With r2SCAN+SOC, we obtain for EuPdZnAl2 in Fmm2 a calculated band gap of 0.00 eV. With HSEsol, we obtain for CuZn2BS4 in I-4 an electron effective mass m* of 0.36 m_e. Calculations on HfZr2Ru3 in P4/mmm with MACE-MPA-0 (machine-learned potential) yield an average volume per atom of 17.4 Å3/atom. Calculations on HfNbSi in Ima2 with GGA-PBEsol yield an average volume per atom of 17.0 Å3/atom.